{"formula": "clean TiN(100)", "case": "reaction [C5H8N]* + Ru(EtCp)2 → EtCp* + [C5H8N]Ru(EtCp)* (Ru(EtCp)2 = bis(ethylcyclopentadienyl)ruthenium) at a full inhibitor layer of pentanenitrile (bound by BuCN → C5H8N* + ½ H2; 2.8 per nm²), less one molecule per cell,, supercell area 1.78 nm², p_gas = 10 Pa", "xc": "transition-state theory on r²SCAN+rVV10", "remark": "not checked against measurements; from a constrained structure, not a true saddle; its electronic state is in doubt; the constraint may raise the top; with estimated vibrations", "log10 of the forward prefactor in s⁻¹ at 250 °C, with the adsorbed state as the initial state": 13.1, "decadic logarithm of the rate coefficient in s⁻¹ for reaction out of the adsorbed state at 250 °C": -15.5}
{"formula": "disordered RuO₂ adlayer on Ru(0001) with surface OH coverage of 3.8 per nm² (model of native RuOx on Ru)", "case": "reaction Ru(EtCp)2 → C14H17Ru* + H* (by C-H scission; Ru(EtCp)2 = bis(ethylcyclopentadienyl)ruthenium) at a full inhibitor layer of bis(dimethylamino)dimethylsilane (bound by SiMe2(NMe2)2 + H* → SiC4H12N* + C2H7N; 1.9 per nm²), supercell area 1.57 nm², p_gas = 10 Pa", "xc": "transition-state theory on r²SCAN+rVV10", "remark": "not checked against measurements; an unconfirmed saddle; one patch of a glass that a learned potential made; with estimated vibrations", "log10 of the forward prefactor in s⁻¹ at 250 °C, with the adsorbed state as the initial state": 13.5, "decadic logarithm of the rate coefficient in s⁻¹ for reaction out of the adsorbed state at 250 °C": -13.6}
{"formula": "bare Cu(111)", "case": "reaction Ru(EtCp)2 → Ru(EtCp)* + EtCp* (Ru(EtCp)2 = bis(ethylcyclopentadienyl)ruthenium) at a full inhibitor layer of butanoic acid (bound by nPrCOOH → C4H7O2* + ½ H2; 6.1 per nm²), 1.48 nm² cell, gas at 10 Pa", "xc": "transition-state theory on r²SCAN+rVV10", "remark": "not checked against measurements; a surface atom is drawn up, over an unknown barrier; from a constrained structure, not a true saddle; the inhibitors move aside, over an unknown barrier; with estimated vibrations", "log10 of the forward prefactor in s⁻¹ at 250 °C, with the adsorbed state as the initial state": 13.9, "decadic logarithm of the rate coefficient in s⁻¹ for reaction out of the adsorbed state at 250 °C": -28.8}
{"formula": "Si(100)-(2×1) surface with one NH₂ and one H per dimer and all NH₂ groups aligned on one side of the row", "case": "reaction Si-H* + MoO2Cl2 → Si-(MoO2Cl2·H)*, supercell area 1.18 nm², p_gas = 10 Pa", "xc": "transition-state theory on r²SCAN+rVV10", "remark": "this method missed its lab check on sticking probabilities; an approximate top, which may be no true saddle", "log10 of the forward prefactor in s⁻¹ at 250 °C, with the adsorbed state as the initial state": 13.2, "decadic logarithm of the rate coefficient in s⁻¹ for reaction out of the adsorbed state at 250 °C": 3.8}
{"formula": "clean Co(0001) surface", "case": "reaction Ru(EtCp)2 → C14H17Ru* + H* (by C-H scission; Ru(EtCp)2 = bis(ethylcyclopentadienyl)ruthenium) at a full inhibitor layer of butylphosphonic acid (bound by BuPO3H2 → PC4H10O3* + ½ H2; 5.4 per nm²), supercell area 1.47 nm², p_gas = 10 Pa", "xc": "transition-state theory on r²SCAN+rVV10", "remark": "not checked against measurements; a structure isn't fully relaxed; a surface atom is drawn up, over an unknown barrier; from a constrained structure, not a true saddle; the inhibitors move aside, over an unknown barrier; with estimated vibrations", "log10 of the forward prefactor in s⁻¹ at 250 °C, with the adsorbed state as the initial state": 13.1, "decadic logarithm of the rate coefficient in s⁻¹ for reaction out of the adsorbed state at 250 °C": -33.6}
{"formula": "clean Mo(110) surface", "case": "reaction [C4H9S]* + Si(NCO)4 → NCO* + [C4H9S]Si(NCO)3 at a full inhibitor layer of butanethiol (bound by BuSH → C4H9S* + ½ H2; 5.9 per nm²), less one molecule per cell,, supercell area 1.54 nm², p_gas = 10 Pa", "xc": "transition-state theory on r²SCAN+rVV10", "remark": "not checked against measurements; from a constrained structure, not a true saddle; the top may be a constrained point on the way into the layer; with estimated vibrations", "log10 of the forward prefactor in s⁻¹ at 250 °C, with the adsorbed state as the initial state": 7.6, "decadic logarithm of the rate coefficient in s⁻¹ for reaction out of the adsorbed state at 250 °C": -2.9}
{"formula": "clean W(110) surface", "case": "reaction WF6 → WF5* + F* at a full inhibitor layer of aniline (bound by aniline → C6H6N* + ½ H2; 2.7 per nm²), supercell area 1.48 nm², p_gas = 10 Pa", "xc": "transition-state theory on r²SCAN+rVV10", "remark": "not checked against measurements; from a constrained structure, not a true saddle; the adsorbed precursor is ionized, so this holds only at about one per cell; the inhibitors move aside, over an unknown barrier; the top may be a constrained point on the way into the layer; with estimated vibrations", "log10 of the forward prefactor in s⁻¹ at 400 °C, with the adsorbed state as the initial state": 12.2, "decadic logarithm of the rate coefficient in s⁻¹ for reaction out of the adsorbed state at 400 °C": 9.6}
{"formula": "amorphous MoO₃ with 4.1 × 10¹⁴ OH/cm² (model of Mo native oxide)", "case": "reaction O-H* + Ru(EtCp)2 → O-Ru(EtCp)* + EtCpH (Ru(EtCp)2 = bis(ethylcyclopentadienyl)ruthenium) at a full inhibitor layer of 3-hexyne (bound by hexyne + H* → C6H11*; 2.7 per nm²), less one molecule per cell,, supercell area 1.46 nm², p_gas = 10 Pa", "xc": "transition-state theory on r²SCAN+rVV10", "remark": "not checked against measurements; an unconfirmed saddle; one patch of a glass that a learned potential made; with estimated vibrations", "log10 of the forward prefactor in s⁻¹ at 250 °C, with the adsorbed state as the initial state": 13.2, "decadic logarithm of the rate coefficient in s⁻¹ for reaction out of the adsorbed state at 250 °C": -6.7}
{"formula": "non-crystalline SiO₂ with 4.1 surface OH groups per square nanometer", "case": "reaction O-[C3H9Si]* + Cu(hfac)2 → O-Cu(hfac)* + [C3H9Si]hfac (Cu(hfac)2 = bis(hexafluoroacetylacetonato)copper) at a full inhibitor layer of (dimethylamino)trimethylsilane (bound by SiMe3(NMe2) + H* → SiC3H9* + C2H7N; 2.8 per nm²), supercell area 1.45 nm², p_gas = 10 Pa", "xc": "transition-state theory on r²SCAN+rVV10", "remark": "not checked against measurements; crowded by its periodic images; one patch of a glass that a learned potential made; the slab has a lower form; with estimated vibrations", "log10 of the forward prefactor in s⁻¹ at 250 °C, with the adsorbed state as the initial state": 11.7, "decadic logarithm of the rate coefficient in s⁻¹ for reaction out of the adsorbed state at 250 °C": -12.3}
{"formula": "clean Ru(101̄0) surface", "case": "reaction [C6H5N]H* + HfCl4 → [C6H5N]HfCl3* + HCl at a full inhibitor layer of aniline (bound by aniline → C6H6N* + ½ H2; 3.3 per nm²), supercell area 0.92 nm², p_gas = 10 Pa", "xc": "transition-state theory on r²SCAN+rVV10", "remark": "not checked against measurements; from a constrained structure, not a true saddle; r2SCAN+rVV10's magnetism here may be an artefact; with estimated vibrations", "log10 of the forward prefactor in s⁻¹ at 250 °C, with the adsorbed state as the initial state": 13.1}
{"formula": "wurtzite CoO(0001) with 5.7 bridging OH per nm² (a model of cobalt's native oxide)", "case": "reaction [C6H6N]* + Ru(tmm)(CO)3 → [C6H6N]Ru(tmm)(CO)2* + CO (Ru(tmm)(CO)3 = tricarbonyl(trimethylenemethane)ruthenium) at a full inhibitor layer of aniline (bound by aniline + OH* → C6H6N* + H2O; 3.6 per nm²), 1.40 nm² cell, gas at 10 Pa", "xc": "transition-state theory on r²SCAN+rVV10", "remark": "not checked against measurements; from a constrained structure, not a true saddle; with estimated vibrations", "log10 of the forward prefactor in s⁻¹ at 250 °C, with the adsorbed state as the initial state": 13.0, "decadic logarithm of the rate coefficient in s⁻¹ for reaction out of the adsorbed state at 250 °C": -28.4}
{"formula": "amorphous WO3 with 4.1 OH per nm² (a model of tungsten's native oxide), carrying the product of O-H* + MoO2Br2 → O-MoO2Br* + HBr", "case": "reaction MoO2Br* + H2 → MoHOBr(OH)*, 1.46 nm² cell, gas at 10 Pa", "xc": "transition-state theory on r²SCAN+rVV10", "remark": "not checked against measurements; one patch of a glass that a learned potential made; with estimated vibrations", "log10 of the forward prefactor in s⁻¹ at 250 °C, with the adsorbed state as the initial state": 10.1, "decadic logarithm of the rate coefficient in s⁻¹ for reaction out of the adsorbed state at 250 °C": -3.2}
{"formula": "hydroxylated hexagonal La₂O₃(0001) slab with a surface OH concentration of 10.0 nm⁻²", "case": "reaction HfCl4 → HfCl3* + Cl* at a full inhibitor layer of butanethiol (bound by BuSH + OH* → C4H9S* + H2O; 5.8 per nm²), supercell area 1.20 nm², p_gas = 10 Pa", "xc": "transition-state theory on r²SCAN+rVV10", "remark": "not checked against measurements; an unconfirmed saddle; the inhibitors move aside, over an unknown barrier; the slab has a lower form; the surface has many forms, and lower ones may exist; with estimated vibrations", "log10 of the forward prefactor in s⁻¹ at 250 °C, with the adsorbed state as the initial state": 10.4, "decadic logarithm of the rate coefficient in s⁻¹ for reaction out of the adsorbed state at 250 °C": -8.9}
{"formula": "a-Al₂O₃ (F coverage: 7.2 nm⁻²)", "case": "reaction [C5H15NSi]* + HfCl4 → [C5H15NSi]·HfCl4 at a full inhibitor layer of (dimethylamino)trimethylsilane (bound by SiMe3(NMe2) → SiMe3(NMe2)*; 0.9 per nm²), supercell area 1.11 nm², p_gas = 10 Pa", "xc": "transition-state theory on r²SCAN+rVV10", "remark": "not checked against measurements; one patch of a glass that a learned potential made; the slab has a lower form; with estimated vibrations", "log10 of the forward prefactor in s⁻¹ at 250 °C, with the adsorbed state as the initial state": 13.1, "decadic logarithm of the rate coefficient in s⁻¹ for reaction out of the adsorbed state at 250 °C": -12.2}
{"formula": "non-crystalline HfO₂ with 6.7 surface OH groups per square nanometer", "case": "reaction O-[C3H9Si]* + Hf(OtBu)4 → O-Hf(OtBu)3* + [C3H9Si]OtBu (Hf(OtBu)4 = tetrakis(tert-butoxo)hafnium) at a full inhibitor layer of (dimethylamino)trimethylsilane (bound by SiMe3(NMe2) + H* → SiC3H9* + C2H7N; 2.5 per nm²), supercell area 1.19 nm², p_gas = 10 Pa", "xc": "transition-state theory on r²SCAN+rVV10", "remark": "not checked against measurements; crowded by its periodic images; one patch of a glass that a learned potential made; with estimated vibrations", "log10 of the forward prefactor in s⁻¹ at 250 °C, with the adsorbed state as the initial state": 10.4, "decadic logarithm of the rate coefficient in s⁻¹ for reaction out of the adsorbed state at 250 °C": -8.9}
{"formula": "amorphous Si₃N₄ with 4.3 NH₂ and 4.3 NH per 100 Å² of surface", "case": "reaction NH2* + OctPO3H2 → C8H18O3P* + NH3 (OctPO3H2 = octylphosphonic acid), supercell area 2.33 nm², p_gas = 10 Pa", "xc": "transition-state theory on r²SCAN+rVV10", "remark": "this method missed its lab check on sticking probabilities; its edge-sharing tetrahedra may be unusually reactive; one patch of a glass that a learned potential made; the slab has a lower form", "log10 of the forward prefactor in s⁻¹ at 250 °C, with the adsorbed state as the initial state": 11.7, "decadic logarithm of the rate coefficient in s⁻¹ for reaction out of the adsorbed state at 250 °C": 4.7, "base-10 logarithm of the reactive sticking coefficient, 250 °C": -0.1}
{"formula": "bare cubic TaN(100), distorted", "case": "reaction Ru(chd)(CO)3 → Ru(chd)(CO)2* + CO* (Ru(chd)(CO)3 = tricarbonyl(1,3-cyclohexadiene)ruthenium), supercell area 1.54 nm², p_gas = 10 Pa", "xc": "transition-state theory on r²SCAN+rVV10", "remark": "this method missed its lab check on sticking probabilities; a structure isn't fully relaxed; the ideal slab's distortion is peculiar to this cell; the saddle may be that of another motion", "log10 of the forward prefactor in s⁻¹ at 250 °C, with the adsorbed state as the initial state": 13.4, "decadic logarithm of the rate coefficient in s⁻¹ for reaction out of the adsorbed state at 250 °C": 6.7}